Calculated properties

An O(N) center in GeNZr3 (space group Cmcm) (1 out of 6) was studied in LDA, where its density of states within about 0.4 eV of the Fermi level equals 0.472 states/eV per atom.